Simulation summary

1. C6H8O5 (space group P2/c), at 4 GPa: HSE06+D3 longest C bond length in the first coordination shell 1.386 Å, volume change -12.90 %
2. hexachlorobenzene (C6Cl6), under biaxial strain of +1% in the (100) plane: HSE06+D3 longest C bond length in the first coordination shell 1.397 Å, relative change in the (100) interplanar spacing -0.883 %
3. triclinic C18H10Cl2O2S2 (space group P-1), pressure: 3 GPa: r2SCAN+D3(BJ) longest C bond length in the first coordination shell 1.483 Å, volume change -12.86 %
4. triclinic C18H12N6NiS4 (space group P-1), pressure: 2 GPa: r2SCAN+D3(BJ) longest C bond length in the first coordination shell 1.402 Å, volume change -9.043 %
5. triclinic C5H10N2O7P2 (space group P-1): HSE06+D3 longest C bond length in the first coordination shell 1.532 Å
6. triclinic C10H11NTe (space group P-1), pressure: 1 GPa: r2SCAN+D3(BJ) longest C bond length in the first coordination shell 1.412 Å, volume change -7.050 %
7. monoclinic C12H14N4O2 (space group P2_1/c), pressure: 1.5 GPa: HSE06+D3 longest C bond length in the first coordination shell 1.446 Å, volume change -7.887 %
8. triclinic C7H10N2O2 (space group P-1), pressure: 4 GPa: r2SCAN+D3(BJ) longest C bond length in the first coordination shell 1.528 Å, volume change -15.19 %
9. orthorhombic carbon dioxide (space group Pbcn), pressure: 2 GPa: HSE06+D3 longest C bond length in the first coordination shell 1.161 Å, volume change -15.59 %
10. C6H10S2 (space group P21/c), -1.5% biaxial strain in the (001) plane: HSE06+D3 longest C bond length in the first coordination shell 1.095 Å
11. triclinic C14H12Cl6Si2 (space group P-1), under biaxial strain of +1.5% in the (001) plane: HSE06+D3 longest C bond length in the first coordination shell 1.512 Å
12. orthorhombic C5H5NO3 (space group Pnma), pressure: 4 GPa: r2SCAN+D3(BJ) longest C bond length in the first coordination shell 1.462 Å, volume change -14.51 %
13. C8H4Cl2N2 (space group C2/c), at 8 GPa: r2SCAN+D3(BJ) longest C bond length in the first coordination shell 1.420 Å, volume change -23.31 %